DFT results

Calculations on an extra C atom in amorphous W2C (in one cell, at the highest saddle of the easiest endless path, with nearby atoms W 1.92, W 1.92, W 2.07, W 2.13 Å away, without zero-point energy) with PBEsol on rescaled r²SCAN geometries (remark: not checked against measurements; an unconverged hop may be higher; exchange with the host's own atoms wasn't searched, and may be easier; for H in metallic glasses such barriers are mostly above the measured ones; a learned potential made the glass) yield an apparent activation energy of permeation per atom, diamond reference of 2.52 eV and an activation energy for diffusion Q$_d$ of 2.46 eV.

Calculations on interstitial O in A-lanthanum oxide (total magnetic moment 0 μB for q = +2 and 1 μB for q = +1, metastable configuration at q = +1) with DFT (r2SCAN) (remark: one charge is never the lowest (negative U); one vibration describes it poorly; from an extrapolated curve; such barriers missed their lab check, and real ones can be far lower) yield a nonradiative electron capture barrier in the Marcus approximation, charge state +2 before capture of 0.10 eV.

Calculations on the binding of neutral C$_4$H$_6$O$_6$ to [Mo(OH)$_4$(H$_2$O)$_2$] in water yielding [Mo(C$_4$H$_3$O$_6$)(OH)(H$_2$O)$_2$] and 3 H$_2$O (ligand, in any protonation state: L-tartrate) with ωB97M-V/C-PCM//B3LYP-D4 with no outer waters (remark: not checked against measurements, and ωB97M-V/SMD's mean absolute error on binding constants is 9.3 log units) yield a common logarithm of the reaction equilibrium constant at 25 °C of 10.5.

With DFT (PBEsol), we obtain for the band of the C-C stretch of CH3 bonded to C (mixed with the rock of CH3 bonded to C; the 2nd highest in wavenumber of 3 such; one mode per cell) at the reacting site after the step SiH3(NiPr2) → SiH3* + NiPr2* on clean Mo(110) (supercell cross-section 1.1 nm²) (remark: such values missed their lab check in r2SCAN+rVV10; the product may have lower forms) a band position (harmonic approximation) of 806 1/cm.

With hybrid DFT (HSE06), we obtain for In on Al's site near the interface of Al2O3 on As-terminated In0.5Ga0.5As(001) (0.4 Å inside the amorphous Al$_2$O$_3$ layer from interface 1, the top As-terminated (001) In$_{0.5}$Ga$_{0.5}$As face, 4 O neighbours bonded) (remark: one site in one model; this method missed its lab check) a Fermi contact coupling of 115In at the atom carrying the most spin, charge state -1 of 7490.1 MHz.

Calculations on the reaction CH3Cl(g) → CH3* + Cl* (dissociative adsorption; CH3 goes to the C atom and Cl to the Si atom) at two bonded surface atoms (bare Si and bare C) on otherwise H-terminated 4H-SiC(11$\bar{2}$0) (slab area 1.07 nm² per cell) with transition-state theory on RPBE//r²SCAN+rVV10 (remark: r2SCAN+rVV10 missed its lab check on barriers) yield a base-10 logarithm of the forward reaction rate (s⁻¹ per vacant site) for the gaseous reactant at 1 Torr and 1100 °C of 0.5, a base-10 logarithm of the forward reaction rate (s⁻¹ per vacant site) for the gaseous reactant at 1 Torr and 1350 °C of 1.1 and a base-10 logarithm of the forward reaction rate (s⁻¹ per vacant site) for the gaseous reactant at 1 Torr and 1600 °C of 1.5.

Calculations on an ordered monolayer of the thiol C18H38S (R-SH → RS* + ½ H2, R = octadecyl) on clean Nb(110) (packing density 3.72 molecules/nm², 2 per supercell) with rev-vdW-DF2 (remark: this kind of calculation missed its lab check) yield a monolayer thickness (top atom of the uncoated surface to top atom of the molecules, excluding H) of 17.8 Å.

Calculations on Al(CH3)2Cl adsorbed on Al-terminated RuAl(100) precovered with 16.7 O per nm² (1.07 nm² cell) with rev-vdW-DF2 (remark: this method missed its lab check on clean surfaces; the surface itself rearranges; the layer rearranges into a lower form than its reference; it may split as it lands; the layer has a lower arrangement that the search missed) yield an E$_{ads}$ (negative if bound) of -2.61 eV.

Calculations on a defect pair of a C-for-O substitution and Cu at an interstitial site in low quartz (silica) (charge +2, spin 1/2, about C1 symmetry, nucleus: O with 2 Si at 1.68 to 1.69 Å and 1 Cu at 1.86 Å, 2.54 Å from the atom with the most spin) with hybrid DFT (HSE06) (remark: may be spin-contaminated) yield a site-projected net spin of p character (PAW sphere) of -0.020 electrons.

With optB88-vdW//rev-vdW-DF2, we obtain for CH$_2$NCH adsorbed on the Pt (111) facet (remark: the same calculation in rev-vdW-DF2 missed its lab check) a formation energy relative to CH$_4$(g), NH$_3$(g) and H$_2$(g) of 2.37 eV.

With DFT (r2SCAN), we obtain for tantalum trialuminide (space group I4/mmm, No. 139) (D0₂₂, equal biaxial tensile strain within the (001) plane, zero stress along the plane normal) an interatomic distance of the most elongated Ta-Al neighbor pair at 0% applied biaxial strain of 2.710 Å, an interatomic distance of the most elongated Ta-Al neighbor pair at 0.8% applied biaxial strain of 2.732 Å, an interatomic distance of the most elongated Ta-Al neighbor pair at 2% applied biaxial strain of 2.764 Å, an interatomic distance of the most elongated Ta-Al neighbor pair at 4% applied biaxial strain of 2.819 Å, an interatomic distance of the most elongated Ta-Al neighbor pair at 6% applied biaxial strain of 2.873 Å and an interatomic distance of the most elongated Ta-Al neighbor pair at 8% applied biaxial strain of 2.927 Å.

Calculations on the band of the symmetric stretch of H bonded to Ge and Si (one mode per cell) at the reacting site after the step Ge2H6(g) → Ge2H5* + H* (at the two atoms of one dimer (bare Ge and bare Ge)) on bare Si(001)-2×1 (supercell cross-section 2.4 nm²) with r²SCAN+rVV10 (remark: the product may have lower forms) yield a band position (harmonic approximation) of 921 1/cm and a vibrational wavenumber in the harmonic approximation with hydrogen exchanged for deuterium of 656 1/cm.